Calculated properties

Task: estimate the r2SCAN+rVV10 with HSE06 band edges result for WS2 on Bi2Te3 (remark: this method failed a lab check: barrier for holes).
Answer: VBO (Bi<sub>2</sub>Te<sub>3</sub> − WS<sub>2</sub>) 0.207 eV

Task: estimate the r2SCAN+rVV10 with HSE06 band edges result for an InOCl/PbI<sub>2</sub> van der Waals heterostructure (remark: this method failed a lab check: barrier for holes).
Answer: VBO (PbI<sub>2</sub> − InOCl) 1.93 eV

Q: What does r2SCAN+rVV10 with HSE06 band edges give for a MgI<sub>2</sub>/WTeS van der Waals heterostructure (remark: this method failed a lab check: barrier for holes)?
A: The VBO (WTeS − MgI<sub>2</sub>) is 0.731 eV.

Task: estimate the r2SCAN+rVV10 with HSE06 band edges result for a Mo<sub>0.25</sub>W<sub>0.75</sub>Te<sub>2</sub>/HfS<sub>2</sub> van der Waals heterostructure (remark: unreliable, as it has next to no gap; this method failed a lab check: barrier for holes).
Answer: VBO (HfS<sub>2</sub> − Mo<sub>0.25</sub>W<sub>0.75</sub>Te<sub>2</sub>) -1.93 eV

Task: estimate the r2SCAN+rVV10 with HSE06 band edges result for InOBr on PtSe2 (remark: this method failed a lab check: barrier for holes).
Answer: VBO (PtSe<sub>2</sub> − InOBr) 2.07 eV

Q: What does r2SCAN+rVV10 with HSE06 band edges give for a MgBr<sub>2</sub>/MoTe<sub>2</sub> van der Waals heterostructure (remark: this method failed a lab check: barrier for holes)?
A: The VBO (MoTe<sub>2</sub> − MgBr<sub>2</sub>) is 3.03 eV.

Task: estimate the r2SCAN+rVV10 with HSE06 band edges result for a MgI<sub>2</sub>/BiITe van der Waals heterostructure (remark: this method failed a lab check: barrier for holes).
Answer: VBO (BiITe − MgI<sub>2</sub>) 1.01 eV

Task: estimate the r2SCAN+rVV10 with HSE06 band edges result for a WSSe/PtTeSe van der Waals heterostructure (remark: this method failed a lab check: barrier for holes).
Answer: VBO (PtTeSe − WSSe) -0.355 eV

Task: estimate the r2SCAN+rVV10 with HSE06 band edges result for a HfNCl/SnSe<sub>2</sub> van der Waals heterostructure (remark: this method failed a lab check: barrier for holes).
Answer: VBO (SnSe<sub>2</sub> − HfNCl) 0.958 eV

Task: estimate the r2SCAN+rVV10 with HSE06 band edges result for WSTe on PtS2 (remark: unreliable, as it has next to no gap; this method failed a lab check: barrier for holes).
Answer: VBO (PtS<sub>2</sub> − WSTe) -2.12 eV

Task: estimate the r2SCAN+rVV10 with HSE06 band edges result for a TiNBr/CdPSe<sub>3</sub> van der Waals heterostructure (remark: this method failed a lab check: barrier for holes).
Answer: VBO (CdPSe<sub>3</sub> − TiNBr) 0.706 eV

Q: What does r2SCAN+rVV10 with HSE06 band edges give for a PbO/PtSe<sub>2</sub> van der Waals heterostructure (remark: this method failed a lab check: barrier for holes)?
A: The VBO (PtSe<sub>2</sub> − PbO) is -0.103 eV.

Q: What does r2SCAN+rVV10 with HSE06 band edges give for a HfSSe/PtSeS van der Waals heterostructure (remark: this method failed a lab check: barrier for holes)?
A: The VBO (PtSeS − HfSSe) is -0.492 eV.

Q: What does r2SCAN+rVV10 with HSE06 band edges give for a ZrSe<sub>2</sub>/HfSeS van der Waals heterostructure (remark: this method failed a lab check: barrier for holes)?
A: The VBO (HfSeS − ZrSe<sub>2</sub>) is -0.157 eV.

Task: estimate the r2SCAN+rVV10 with HSE06 band edges result for GaSe on HfS3 (remark: this method failed a lab check: barrier for holes).
Answer: VBO (HfS<sub>3</sub> − GaSe) -0.218 eV

Task: estimate the r2SCAN+rVV10 with HSE06 band edges result for Bi2Te2Se on PbI2 (remark: this method failed a lab check: barrier for holes).
Answer: VBO (PbI<sub>2</sub> − Bi<sub>2</sub>Te<sub>2</sub>Se) -1.16 eV